Computed values

crystal  case  functional  remark  result
Pca2₁ ZrO2 with 3.12% Te on the cation sites  0 GPa, one Zr31TeO64 quasirandom supercell, spatially uniform +P to −P switching, tetragonal pathway  r²SCAN+rVV10  not checked against measurements  barrier height for polarization switching 53.8 meV per formula unit; E_reversed − E_initial (dopants fixed in place) 0.1 meV per formula unit; spontaneous polarisation along c, taken as half the switched charge 51.7 μC/cm²
Pca2₁ ZrO2 with 25% Ce on the cation sites  0 GPa, one Zr24Ce8O64 quasirandom supercell, spatially uniform +P to −P switching, tetragonal pathway  DFT-PBEsol  not checked against measurements; the polar phase is strongly distorted  barrier height for polarization switching 1.2 meV per formula unit; E_reversed − E_initial (dopants fixed in place) -3.3 meV per formula unit; spontaneous polarisation along c, taken as half the switched charge 34.2 μC/cm²
polar o-ZrO2 co-doped on the cation sublattice with Y (6.25%) and Nb (6.25%)  (001) film with ε_xx = ε_yy = -2% in the film plane, one Zr28Y2Nb2O64 SQS supercell, homogeneous reversal, former spacer layers carrying the polarization afterwards and former polar layers acting as spacers  DFT-r2SCAN  not checked against measurements  barrier height for polarization switching 37.4 meV per formula unit; E_reversed − E_initial (dopants fixed in place) -1.5 meV per formula unit; spontaneous polarisation along c, taken as half the switched charge 58.6 μC/cm²
polar orthorhombic (Pca21) HfO2  stress-free, uniform polarization reversal with the polar and spacer layers swapping roles  DFT-PBEsol  not checked against measurements; another path to the same state is lower  barrier height for polarization switching 90.3 meV per formula unit
polar orthorhombic (Pca21) ZrO2 with Al on 6.25% of the cation sites, compensating vacancies on 1.56% of the O sites and uncompensated vacancies on 1.56% of the O sites  stress-free, one quasi-random Zr30Al2O62 cell, uniform polarization reversal with the polar and spacer layers swapping roles  HSE06 on r²SCAN+rVV10 geometries  not checked against measurements  barrier height for polarization switching 44.6 meV per formula unit
polar orthorhombic (Pca21) Hf0.5Zr0.5O2 with Sc on 6.25% of the cation sites and compensating vacancies on 1.56% of the O sites  stress-free, one quasi-random Hf15Zr15Sc2O63 cell, uniform polarization reversal with oxygen crossing the cation planes, through Pbcm  DFT-PBEsol  not checked against measurements  barrier height for polarization switching 150.2 meV per formula unit; E_reversed − E_initial (dopants fixed in place) 2.3 meV per formula unit; spontaneous polarisation along c, taken as half the switched charge 66.6 μC/cm²
polar orthorhombic (Pca21) HfO2 with Lu on 12.5% of the cation sites and Nb on 12.5% of the cation sites  stress-free, one quasi-random Hf24Lu4Nb4O64 cell, uniform polarization reversal with oxygen crossing the cation planes, through Pbcm  DFT (LDA)  not checked against measurements  barrier height for polarization switching 149.6 meV per formula unit; E_reversed − E_initial (dopants fixed in place) 0.3 meV per formula unit; spontaneous polarisation along c, taken as half the switched charge 66.5 μC/cm²
Pca2₁ ZrO2 with 3.12% Ca on cation sites, compensated by vacancies on 1.56% of O sites  uniform cation-plane-crossing switching path through Pbcm (oxygen crosses), (001) film, ε_biax = +3%, one quasirandom Zr31CaO63 cell  r²SCAN+rVV10  not checked against measurements  barrier height for polarization switching 143.4 meV per formula unit; E_reversed − E_initial (dopants fixed in place) 0.0 meV per formula unit; spontaneous polarisation along c, taken as half the switched charge 71.4 μC/cm²
Pca2₁ HfO2 with 6.25% Ce on the cation sites  (111) thin film, -3% epitaxial strain, one Hf30Ce2O64 SQS supercell, lowest unconstrained path found for ferroelectric switching of 32 f.u.  r²SCAN+rVV10  not checked against measurements; the path passes a structure below both polar states; the saddle is unconfirmed  barrier height for polarization switching 19.3 meV per formula unit
polar o-HfO2 co-doped on the cation sublattice with Al (6.25%) and Ta (6.25%)  stress-free boundary conditions, one quasirandom Hf28Al2Ta2O64 simulation cell, whole-cell polarization switching that swaps polar and spacer layers  DFT (LDA)  not checked against measurements  barrier height for polarization switching 90.6 meV per formula unit; E_reversed − E_initial (dopants fixed in place) 9.0 meV per formula unit; spontaneous polarisation along c, taken as half the switched charge 53.0 μC/cm²
Pca2₁ Hf0.5Zr0.5O2 with 6.25% Y on cation sites, compensated by vacancies on 1.56% of O sites  (111) film with ε_xx = ε_yy = -3% in the film plane, one Hf15Zr15Y2O63 SQS supercell, all polar units switched together via the tetragonal phase  DFT-PBEsol  not checked against measurements  barrier height for polarization switching 31.5 meV per formula unit; E_reversed − E_initial (dopants fixed in place) 18.8 meV per formula unit; spontaneous polarisation along c, taken as half the switched charge 52.3 μC/cm²
AlN in the wurtzite structure  (0001) film, equibiaxial strain -1%, lowest known unconstrained path from this search for polarization switching in 48 f.u.  HSE06 on r²SCAN+rVV10 geometries  not checked against measurements  barrier height for polarization switching 98.3 meV per formula unit
wurtzite-type GaN containing Si at 12.5% of cation sites and charge-balancing cation vacancies at 4.17% of cation sites  fully relaxed, one Ga40Si6N48 SQS, lowest unconstrained polarization switching pathway found for 48 f.u.  HSE06 on r²SCAN+rVV10 geometries  not checked against measurements  barrier height for polarization switching 95.2 meV per formula unit
Pca2₁ ZrO2 with 6.25% Cr on cation sites, compensated by vacancies on 1.56% of O sites  fully relaxed, one Zr30Cr2O63 SQS, lowest unconstrained polarization switching pathway found for 32 f.u.  DFT-PBEsol  not checked against measurements; the saddle is unconfirmed  barrier height for polarization switching 26.6 meV per formula unit
polar orthorhombic (Pca21) Hf0.5Zr0.5O2 with Gd on 6.25% of the cation sites and compensating vacancies on 1.56% of the O sites  (111) film at 0% biaxial strain, one quasi-random Hf15Zr15Gd2O63 cell, lowest unconstrained path found for polarization reversal in 32 formula units  HSE06 on r²SCAN+rVV10 geometries  not checked against measurements  barrier height for polarization switching 38.1 meV per formula unit
B-substituted wurtzite GaN (4.17% cation-site substitution)  (0001) thin film, -3% epitaxial strain, one Ga46B2N48 SQS supercell, lowest unconstrained path found for ferroelectric switching of 48 f.u.  DFT-r2SCAN  not checked against measurements  barrier height for polarization switching 122.9 meV per formula unit